First-principles data

[DFT (LDA)] ordered Cd0.8Zn0.2S0.8Te0.2 [Imm2]: calculated smallest direct gap = 0.401 eV